Computed values

Q: What does r2SCAN+SOC give for the (110) surface of Nb4VC5 in C2/m (8.8 Å film)?
A: The density of electronic states g(E) within roughly 0.2 eV on either side of the Fermi level is 0.407 states/eV per atom.

Q: What does r2SCAN give for the V<sub>5</sub>Ir (010) surface in No. 65 (slab thickness = 6.2 Å)?
A: The density of electronic states g(E) within roughly 0.2 eV on either side of the Fermi level is 1.309 states/eV per atom.

Q: What does LDA give for a two-dimensional structure of Ti<sub>2</sub>CF<sub>2</sub> MXene (3L)?
A: The density of electronic states g(E) within roughly 0.2 eV on either side of the Fermi level is 0.363 states/eV per atom.

Q: What does HSE03 give for the (101) surface of CaCu4Zn4 in I4/m (11.4 Å film)?
A: The density of electronic states g(E) within roughly 0.2 eV on either side of the Fermi level is 0.379 states/eV per atom.

Q: What does vdW-DF-C09 give for ScHfIrPd in No. 216?
A: The density of electronic states g(E) within roughly 0.2 eV on either side of the Fermi level is 0.664 states/eV per atom and the average Fermi velocity is 4.736 10⁵ m/s.

Q: What does optB88-vdW give for the HfZrCN (11-20) surface in No. 156 (slab thickness = 8.0 Å)?
A: The density of electronic states g(E) within roughly 0.2 eV on either side of the Fermi level is 0.381 states/eV per atom.

Q: What does HSE06 give for the (11-20) surface of Hf4GaSnN2 in P-6m2 (4.8 Å film)?
A: The density of electronic states g(E) within roughly 0.2 eV on either side of the Fermi level is 0.390 states/eV per atom.

Q: What does PBEsol give for the (101) surface of InBi in P4/nmm (6.9 Å film) (remark: doubtful)?
A: The density of electronic states g(E) within roughly 0.2 eV on either side of the Fermi level is 0.181 states/eV per atom.